Formula & Symmetry & System & Functional & Remark & Result \\
\hline
ruthenium aluminide & Pm$\bar{3}$m, no. 221 & W dissolved, chemical potentials bounded by the elemental phases or spontaneous vacancy formation, competing compounds not considered & RPBE on r2SCAN geometries & the same calculation in r2SCAN missed its lab check; this route is in doubt & activation energy for Ru-vacancy-mediated diffusion at equilibrium under Ru-rich conditions, referenced to the most stable site 5.71 eV; activation energy for Al-vacancy-mediated diffusion at equilibrium under Ru-rich conditions, referenced to the most stable site 6.50 eV; activation energy for Ru-vacancy-mediated diffusion at equilibrium under Al-rich conditions, referenced to the most stable site 2.12 eV; activation energy for Al-vacancy-mediated diffusion at equilibrium under Al-rich conditions, referenced to the most stable site 7.98 eV \\
RuTi & Pm$\bar{3}$m, no. 221 & Co dissolved, chemical potentials bounded by the elemental phases or spontaneous vacancy formation, competing compounds not considered & PBEsol on r2SCAN geometries & the same calculation in r2SCAN missed its lab check; this route is in doubt & activation energy for Ru-vacancy-mediated diffusion at equilibrium under Ru-rich conditions, referenced to the most stable site 6.87 eV; activation energy for Ti-vacancy-mediated diffusion at equilibrium under Ru-rich conditions, referenced to the most stable site 5.08 eV; activation energy for Ru-vacancy-mediated diffusion at equilibrium under Ti-rich conditions, referenced to the most stable site 5.23 eV; activation energy for Ti-vacancy-mediated diffusion at equilibrium under Ti-rich conditions, referenced to the most stable site 9.49 eV \\